Calculations on Mg3HgZn2O6 (P3m1) with MACE-MPA-0 (machine-learned potential) yield a K0 of 109 GPa. Measurements on CdSe (P63mc) find a bulk modulus of 55 GPa. Calculations on wurtzite cadmium selenide (P63mc) with PBE+SOC yield a K0 of 45 GPa. With PBE, we obtain for LiRhIn2 (Fm-3m) a K0 of 90 GPa. With PET-OMat-S (machine-learned potential), we obtain for IrCoAl2 (Fm-3m) a K0 of 200 GPa. With PBE, we obtain for VMoSi2 (Pmmm) a K0 of 187 GPa. Experimentally, WC (WC type, P-6m2) has a bulk modulus of 384 GPa. Calculations on tungsten carbide (WC) (P63mc) with PET-MAD-S 1.6 (machine-learned potential) yield a K0 of 261 GPa. Calculations on Ag5CuGe2 (Pm) with PET-MAD-S 1.6 (machine-learned potential) yield a K0 of 94 GPa. When PbZr0.5Ti0.5O3 (alloy) is measured, the bulk modulus is 76 GPa (ceramic, sample possibly porous). Calculations on PZT 50/50 (Pb2ZrTiO6) (Fm-3m) with PBE (remark: doubtful: the cell is unstable against strain in DFT) yield a K0 of 165 GPa.